Calculated properties

With HSE, we obtain for KTlInTiCl6 [R3] a volume of 31.0 Å³/atom.
Calculations on Co2NiPd [P4/nmm] with HSE yield a density of states within about 0.2 eV of the Fermi level of 0.381 states/eV per atom, a spin polarisation near the Fermi level of -44.36 % and a largest spin moment on one atom of 2.230 μB.